First-principles data

Zn5S2Se2Te (Imm2); AM05 (remark: doubtful: it includes the strain energy of another functional's geometry); formation energy from the elements: -0.62 eV per atom
GaIn3PAs3 (Amm2); r2SCAN+D4 (remark: doubtful: it includes the strain energy of another functional's geometry); formation energy from the elements: -0.36 eV per atom
CrCu3Te4 (P-43m); optB88-vdW (remark: doubtful: it includes the strain energy of another functional's geometry); formation energy from the elements: -0.07 eV per atom
MgZn3S4 (P3m1); HSE06; formation energy from the elements: -1.11 eV per atom
Rh6MoSi (P4/mmm); PBEsol; formation energy from the elements: -0.36 eV per atom
Nb2GaP (R-3m); LDA (remark: doubtful: it includes the strain energy of another functional's geometry); formation energy from the elements: -0.49 eV per atom
GaRuBa2O6 (Fm-3m); r²SCAN (remark: not the ground state); formation energy from the elements: -2.24 eV per atom
AlSrF6 (Fm-3m); mBEEF; formation energy from the elements: -3.39 eV per atom
V2Pd (Fmmm); PET-MAD-S 1.6 (machine-learned potential) (remark: doubtful: it relaxed to a cell whose proportions differ from the given one's by over 8%); formation energy from the elements: -0.14 eV per atom
PtTa5 (Cmmm); r²SCAN; formation energy from the elements: -0.25 eV per atom
AgH4MoNO4 (I-4); LDA (remark: doubtful: it includes the strain energy of another functional's geometry); formation energy from the elements: -1.14 eV per atom
VMn3Se8 (P-3m1); HSE06 (remark: doubtful: it includes the strain energy of another functional's geometry); formation energy from the elements: -0.60 eV per atom
AlAgMo3Ti3 (R3); r2SCAN+D3(BJ); formation energy from the elements: -0.08 eV per atom
PbTl2I4 (C2/m); MACE-MPA-0 (machine-learned potential); formation energy from the elements: -0.80 eV per atom
AlScO2Cl2 (Pmm2); RPA@r2SCAN; formation energy from the elements: -2.91 eV per atom
InGa2BAsP3 (Cm); PET-OMat-S (machine-learned potential); formation energy from the elements: -0.12 eV per atom
Sn2OFBr (Cmme); PBEsol+D3 (remark: doubtful: it includes the strain energy of another functional's geometry); formation energy from the elements: -1.55 eV per atom
Ba2Zn4Bi3P (C222); PBEsol; formation energy from the elements: -0.39 eV per atom
NiMgO2 (I41/amd); HSE06 (remark: not the ground state); formation energy from the elements: -2.14 eV per atom
InSiTe3 (R-3); vdW-DF3-opt1; formation energy from the elements: -0.18 eV per atom
GaCdInF6 (P312); LDA (remark: doubtful: it includes the strain energy of another functional's geometry); formation energy from the elements: -2.38 eV per atom
Nb3ZrTa8 (C2/m); PET-OMAD-S (machine-learned potential); formation energy from the elements: 0.03 eV per atom
AlZnLa (Ima2); r²SCAN; formation energy from the elements: -0.48 eV per atom
B5N4P (I-4); PET-MAD-S 1.6+D3(BJ) (machine-learned potential); formation energy from the elements: -0.83 eV per atom